Compound  Symmetry  Case  experiment  Method  Remark  Surface energy [J/m2]
Ge$_2$N$_4$Si(010) surface  P2$_1$/m, #11  6.0 Å thick  -  PBE  doubtful: it includes the strain energy of another functional's geometry  2.07
AlCV$_2$ MAX phase(11$\bar{2}$0) surface  -  4.3 Å thick  -  PBEsol  -  3.00
MoW(100) surface  Cmmm, #65  9.4 Å thick  -  SevenNet-l3i5 (machine-learned potential)  -  4.39
N$_3$NbZr$_2$(10$\bar{1}$0) surface  P$\bar{3}$m1, #164  8.3 Å thick  -  PBEsol  -  2.74
Al$_2$GaP$_3$(11$\bar{2}$0) surface  P3m1, #156  9.6 Å thick  -  PET-OMAD-S (machine-learned potential)  -  0.98
GeSiW(110) surface  I4mm, #107  9.2 Å thick  -  PBEsol  -  2.22
C49-Si$_2$Ti(100) surface  -  3.5 Å thick  -  RPBE  doubtful: it includes the strain energy of another functional's geometry  1.92
In$_2$P$_3$Tl(11$\bar{2}$0) surface  P3m1, #156  8.4 Å thick  -  PBEsol  -  0.60
akimotoite (MgO$_3$Si)  R$\bar{3}$, #148  (0001) face, 9.1 Å thick  -  r²SCAN  -  1.25
CuInTe$_2$(11$\bar{2}$0) surface  P3m1, #156  4.4 Å thick  -  PET-MAD-S 1.6 (machine-learned potential)  -  0.27
Fe$_2$HfMoSb$_2$(11$\bar{2}$0) surface  R3m, #160  4.2 Å thick  -  PBEsol  doubtful  2.02
TiMoAl6  C2/m  (010) surface, 7.6 Å film  -  r2SCAN+D3(BJ)-ATM  doubtful: it includes the strain energy of another functional's geometry  2.21
alpha-AlHO$_2$(010) surface  -  7.1 Å thick  AlHO2 (boehmite, Cmcm): mean surface energy = 0.5 J/m² (surface enthalpy)  PBE  doubtful: it includes the strain energy of another functional's geometry  1.61
BiLi$_2$NbO$_6$(11$\bar{2}$0) surface  R$\bar{3}$, #148  7.8 Å thick  -  SevenNet-l3i5 (machine-learned potential)  -  0.87
wurtzite CdS  P63mc  (10-10) surface, 14.3 Å film  -  PBEsol  -  0.40
orthorhombic SiSr$_2$(010) surface  -  10.3 Å thick  -  PBEsol  doubtful: it includes the strain energy of another functional's geometry  0.64